Computed values

Q: What does PBE+D3(BJ) give for monoclinic TiHfS2Se2 [P2/m]?
A: The cell volume per atom is 21.2 Å³/atom.

Q: What does WC give for W substituting for Mo (site 1 of 2) in MoN [P63/mmc] (25% W)?
A: The average DOS within approximately ±0.4 eV of the Fermi level is 0.391 states/eV per atom.

Task: estimate the r2SCAN result for a neutral Al antisite on the P site (next to 1 Al and 3 Ga) in trigonal AlGa3P3As [P3m1] (32-atom cell, μ_i = μ_i(pure element)) (remark: doubtful).
Answer: formation enthalpy 3.27 eV

Q: What does PBE give for Al at the Si position in γ-Fe2SiO4 (1 out of 4)?
A: The cell length a is 8.279 Å, the mean dopant–neighbour distance over the 4 closest atoms is 1.796 Å and the volumetric strain based on volume per atom is 0.962 %.

Task: estimate the PET-MAD-S 1.6 (machine-learned potential) result for triclinic Ga2AlIn2As5 [P1].
Answer: cell volume per atom 24.9 Å³/atom

Task: estimate the PBE result for Ba substituting for Rb in Rb2MnS2 [Ibam] (25% Ba).
Answer: cell length a 6.928 Å, unit cell dimension b 13.44 Å, c-axis lattice parameter 6.219 Å, mean dopant–neighbour distance over the 10 closest atoms 3.469 Å and volumetric strain based on volume per atom -4.922 %

Q: What does PBE give for a neutral H interstitial in TaNbGa6 [C2/m] (24-atom cell, from the pure elements)?
A: The formation enthalpy is 1.13 eV.

Q: What does PW91 give for the (10-10) surface plane of hexagonal BaNaP [P-62m] (13.6 Å thick film)?
A: The EA is 0.88 eV.

Task: estimate the r2SCAN+D4 result for the (010) surface plane of orthorhombic AlGa2As3 [Imm2] (18.1 Å thick film).
Answer: calculated bandgap energy 1.19 eV

Task: estimate the PBE result for hexagonal Zn2Ni7CoLa2 [P-6m2] (remark: doubtful: it includes the strain energy of another functional's geometry).
Answer: LaNi4Zn–LaCo4Zn mixing energy (P-6m2 endmembers as reference) 12.44 meV per atom

Task: estimate the SevenNet-0 (machine-learned potential) result for Al at the Si position (next to 2 Ge, 3 Si, 2 V and 3 W) in monoclinic W2VGe3Si3 [Cm] (1 out of 9).
Answer: energy of substitution -0.12 eV

Task: estimate the PBE result for a neutral C antisite on the Si site (site 4 of 4) in orthorhombic Si6CGe5 [Pmm2] (supercell of 48 atoms).
Answer: average outward relaxation of the first-neighbor shell around the defect -0.303 Å and maximum change in position of a host atom 0.311 Å